First-principles data

| compound | symmetry | system | method | remark | formation energy from the elements [eV per atom] |
|---|---|---|---|---|---|
| WTi₂IrO₈ | No. 35 | - | BEEF-vdW | doubtful: it includes the strain energy of another functional's geometry | -2.22 |
| CaAgBr₄ | No. 140 | - | optB88-vdW | - | -1.50 |
| Zr₆AlSnC₂ | No. 225 | - | MACE-MPA-0 (machine-learned potential) | - | -0.58 |
| SrYCuS2Se | Cmcm | - | PET-OMat-S (machine-learned potential) | - | -1.64 |
| Cr3W | Immm | - | r²SCAN | - | 0.28 |
| PdTl₆ | No. 123 | - | HSE | - | -0.07 |
| Sn₄CSi₃ | No. 38 | - | GGA-PBEsol | - | 0.39 |
| Zr₂NbWS₈ | No. 44 | - | rVV10 | - | -1.22 |
| AuPt₂CoGe₂ | No. 187 | - | HSE | doubtful: it includes the strain energy of another functional's geometry | 0.13 |
| La₂RhPt₃Pb₄ | No. 115 | - | PET-OMAD-S (machine-learned potential) | - | -0.46 |
| Cd2Zn2TeS3 | Cm | - | GGA-PBEsol | - | -0.62 |
| Ga₂S₂Se | No. 166 | - | r²SCAN | doubtful: it includes the strain energy of another functional's geometry | -0.60 |
| PdNiSi2 | P4mm | - | DFT-LDA | doubtful: it includes the strain energy of another functional's geometry | -0.51 |
| ScAgCr₂O₈ | No. 119 | - | GGA-PBEsol | - | -1.93 |
| GeBiSbS₄ | - | nanosheet | PET-OMat-S (machine-learned potential) | - | -0.23 |
| MoTlOF2 | P4/mmm | - | GGA-PBEsol | doubtful | -1.58 |
| Ba₂YTaO₆ (barium yttrium tantalate) | No. 123 | - | GGA-PBEsol | - | -3.11 |
| Co₁₀CuRu | No. 8 | - | PET-OMat-S (machine-learned potential) | - | 0.09 |
| BeCo₂Si | No. 123 | - | r²SCAN | - | -0.42 |
| BiNi₂F₉ | No. 150 | - | GGA-PBEsol | - | -1.82 |
| LiO₂F | No. 138 | - | SevenNet-l3i5+D3(BJ) (machine-learned potential) | - | -0.19 |
| Nb₂Ru | No. 139 | - | r2SCAN+rVV10 | - | -0.20 |
| GePbMg2O4 | Pmm2 | - | rev-vdW-DF2 | - | -1.80 |
| Cu₂PtNiAl₄ | No. 42 | - | HSE | doubtful: it includes the strain energy of another functional's geometry | -0.61 |